DFT results

PBEsol gives C1 Mo3 N1 Ru1 in Imm2 a bulk modulus of 294 GPa.

HSE06 gives Cd2 Ge1 N4 Sn1 in I-4 a bulk modulus of 150 GPa.

LDA predicts that Ag1 Al1 In1 La1 in F-43m has a bulk modulus of 75 GPa.

PET-OMAD-S (machine-learned potential) gives Au1 Ta4 in I4/m a bulk modulus of 189 GPa.

PET-MAD-S 1.6 (machine-learned potential) gives ordered Zr2Se0.75S0.25 in Imm2 a bulk modulus of 102 GPa.

PET-OMAD-S (machine-learned potential) predicts that Ca2 Ga1 Si1 Zn2 in P-6m2 has a bulk modulus of 47 GPa.

PBEsol predicts that ordered Cd0.25Zn0.75O in P-4m2 has a bulk modulus of 134 GPa.

PBEsol gives Br6 K1 Pb1 Tl1 in P312 a bulk modulus of 11 GPa.

SevenNet-l3i5+D3(BJ) (machine-learned potential) predicts that MgIn2SiO6 in R-3 has a bulk modulus of 142 GPa.

PBEsol predicts that Na1 P1 Sr1 in R-3m has a bulk modulus of 34 GPa.

GAM predicts that Ba1 La1 Pd2 in P4/mmm has a bulk modulus of 37 GPa.

MACE-MPA-0 (machine-learned potential) gives Cd2 Cs1 Mg2 P3 in R-3m a bulk modulus of 37 GPa.

PBEsol gives ordered Mg0.5Hg0.5S in Pmn2_1 a bulk modulus of 57 GPa.

PBEsol predicts that S1 Se2 Te1 Zn4 in Pmm2 has a bulk modulus of 63 GPa.

PET-MAD-S 1.6 (machine-learned potential) predicts that Cd4 S1 Se2 Te3 Zn2 in P1 has a bulk modulus of 47 GPa.

BEEF-vdW gives Fe1 Ir7 in Fm-3m (remark: not the ground state) a bulk modulus of 295 GPa.

PBEsol gives ordered In1.5Ga0.5Sb in P-3m1 a bulk modulus of 50 GPa.

BLYP+D3(BJ) predicts that BaO4Br2 in Ccce has a bulk modulus of 28 GPa.

PBEsol predicts that 2H-AuAlO2 in P6_3/mmc has a bulk modulus of 192 GPa.

MACE-MPA-0+D3(BJ) (machine-learned potential) gives Cd2 In1 Na1 S1 Se3 in Cm a bulk modulus of 40 GPa.

PET-MAD-S 1.6 (machine-learned potential) gives Au1 H1 Rb2 in R-3m a bulk modulus of 12 GPa.

PET-OMat-S (machine-learned potential) predicts that Al2 Ga1 Mn1 in I4/mmm has a bulk modulus of 108 GPa.

PBEsol gives ordered HgSe0.6Te0.4 in Imm2 a bulk modulus of 47 GPa.

PBEsol predicts that Al1 B1 Ga1 In1 Sb4 in Pm has a bulk modulus of 55 GPa.

PET-MAD-S 1.6 (machine-learned potential) predicts that Hf1 N4 Ti1 Zr2 in P-6m2 has a bulk modulus of 235 GPa.

PBEsol predicts that Ag1 Ba1 Si1 in P6_3/mmc has a bulk modulus of 52 GPa.

GAM predicts that Al1 As2 Ga3 Sb2 in R3m has a bulk modulus of 45 GPa.

PET-MAD-S 1.6 (machine-learned potential) gives As2 Be2 Ge1 P2 Sn1 in C2 a bulk modulus of 72 GPa.

MACE-MPA-0 (machine-learned potential) gives BaLaZn4 in P6/mmm a bulk modulus of 38 GPa.

r²SCAN predicts that Al1 In2 N4 Sc1 in I-4 has a bulk modulus of 157 GPa.

PET-OMAD-S (machine-learned potential) predicts that stannite Cu2ZnGeSe4 has a bulk modulus of 67 GPa.

MACE-MPA-0 (machine-learned potential) predicts that Cl1 Fe1 K1 O6 in P312 has a bulk modulus of 36 GPa.